Calculated properties

Task: estimate the PET-OMAD-S (machine-learned potential) result for ordered Hf0.5Zr0.5SiO4 in C222 (+1% uniaxial strain along [100], other dimensions held).
Answer: E_strain 1.003 meV atom⁻¹ and tension-positive uniaxial stress 2.836 GPa

Q: What does HSE03 give for a freestanding sheet of WTiSe4?
A: The calculated band-gap energy is 0.00 eV.

Task: estimate the r²SCAN result for Ta2Mo in Fmmm (on the lattice of W2Mo).
Answer: density of states within about 0.2 eV of the Fermi energy 0.797 states/eV per atom and average v_F 6.327 10⁵ m/s

Task: estimate the PBEsol result for ordered Hg0.4Zn0.6S0.8Se0.2 in Imm2 (+3% shear strain between [100] and [010]).
Answer: average nearest-neighbor distance ⟨d_NN⟩ 2.388 Å, shortest center-to-vertex distance in the S coordination polyhedron 2.337 Å and maximum first-shell S–neighbour separation r_max 2.538 Å

Task: estimate the MACE-MPA-0 (machine-learned potential) result for ordered Ta0.6Nb0.4C in C2/m (-1% biaxial strain in the (001) plane).
Answer: E_strain 5.199 meV atom⁻¹ and average in-plane normal stress (+ tensile, − compressive) -7.484 GPa

Task: estimate the PBE result for L12 ScGa3 (remark: doubtful).
Answer: density of states within about 0.2 eV of the Fermi energy 0.465 states/eV per atom and average v_F 5.933 10⁵ m/s

Task: estimate the PBEsol result for iron (Fe) in Im-3m.
Answer: density of states within about 0.2 eV of the Fermi energy 0.948 states/eV per atom, average v_F 4.158 10⁵ m/s, spin polarization around the Fermi energy 45.09 %, Voigt–Reuss–Hill shear modulus 98.97 GPa, Hill Young's modulus E_H 257.8 GPa and elastic stiffness constant C11 313.6 GPa
In experiments on it, the shear modulus is 80.26 GPa (298 K, 99.9% Fe), the Young's modulus is 206 GPa (ferrite) and the C11 is 237 GPa (α, single crystal).

Q: What does optB88-vdW give for Bi2FeAlO6 in P4/mmm (at 3 GPa)?
A: The density of states within about 0.2 eV of the Fermi energy is 0.327 states/eV per atom and the spin polarization around the Fermi energy is -60.85 %.